Calculated properties

## delafossite copper gallium oxide
the study of doping limits (r²SCAN, against HSE06's band edges) results
n-type Fermi-level pinning position below the conduction band edge: 0.64 eV
p-type Fermi level limit above E_v: -0.70 eV

## Nb7Ni3O20 (#8)
r2SCAN results
remark: the magnetic order is undecided
largest atom-resolved magnetic moment: 1.63 μB
μ_0M: 0.00 T
absolute spin polarisation at the Fermi level: 0.00 %
ferromagnetic stabilization energy relative to the lowest competing magnetic order: -2.4 meV per magnetic atom

## VAcO4 (#14)
r²SCAN+rVV10 results
theoretical E_g (direct): 4.16 eV

## Hf5Ru8In5 (I4/m), (210) surface
r2SCAN results
surface formation energy: 1.7 J m⁻²

## Ta7Te4Se9 (#1)
r²SCAN+rVV10 results
remark: the magnetic order is undecided
net magnetization: 0.0 μ_B/atom

## InCu2YO4 (#164)
r2SCAN results
ρ_calc: 5.64 g cm⁻³
E_hull (compound itself excluded from the hull): 40 meV per atom
E_coh per atom: 5.15 eV per atom

## CsCl-type rubidium bromide (#221)
EOM-CCSD results
mean photon energy of the F-centre absorption band by equation-of-motion CCSD: 2.63 eV
lowest F-center absorption energy (EOM-CCSD): 2.63 eV
F-band splitting from EOM-CCSD: 0.00 eV

## Hf3Y2N6 (#12), He interstitial
r2SCAN results
binding energy of a single interstitial He atom: -0.50 eV
relaxation volume of one He interstitial: 1.5 Å^3
change in total magnetic moment of the cell on adding one He atom: 0.00 μB

## GeSi2O6 (C2/c), (11-1) surface
HSE06, as a correction to r²SCAN+rVV10 results
ionisation potential at the HSE06 level: 9.51 eV
hybrid-functional (HSE06) electron affinity at the most stable facet: 2.89 eV

## AlPdO4 (#65)
r2SCAN results
net magnetization: 0.1 μ_B/atom

## FeNbAs (#216)
r2SCAN results
ρ_calc: 8.18 g cm⁻³
E_hull (compound itself excluded from the hull): 79 meV per atom
E_coh per atom: 5.10 eV per atom

## Ni4ZrAs2(201) slab (#136)
r2SCAN results
electron work function: 4.5 eV

## MoFeSi2 (P21)
r2SCAN results
largest atom-resolved magnetic moment: 1.96 μB
μ_0M: 0.00 T
absolute spin polarisation at the Fermi level: 0.00 %
ferromagnetic stabilization energy relative to the lowest competing magnetic order: -19 meV per magnetic atom

## Bi7La7CaTeO32 (#3)
HSE06 results
theoretical band-gap energy: 2.5 eV

## cubic V2AlO4(311) slab
r2SCAN results
electron work function: 3.7 eV

## TiAs2O5 (#113)
HSE06 results
theoretical E_g (direct): 4.50 eV
theoretical E_g (with SOC): 4.49 eV
ρ_calc: 2.33 g cm⁻³
E_hull (compound itself excluded from the hull): 45 meV per atom